At the HSE06 level, interstitial K in ZrO2 [P42/nmc] shows a shortest K–O bond length, q = +1 of 2.32 angstrom and a shortest K–O bond length, q = 0 of 2.33 angstrom.